EAM (force field) predicts that Pt₂PdFe (P4/mmm) has a highest Gamma-point phonon wavenumber of the calculated cell of 225.1 1/cm and a mixing energy relative to FePt₃ and FePd₃ in the Pm3̄m structure of 28.42 meV per atom.

GGA-PBEsol gives CdCaAsH (P6₃mc) an average volume per atom of 19.6 Å³ per atom.

HSE predicts that Fe₃Rh₂ (I4/mmm) has a magnetization M of 2.43 μB per atom. Measurements on Fe0.6Rh0.4 (alloy) find a saturation moment per atom of 2.26 μB (0 K).

rVV10 gives MnSnTaS6 (P3m1) (remark: without LO-TO splitting) a highest optical phonon frequency at Γ of 363 1/cm.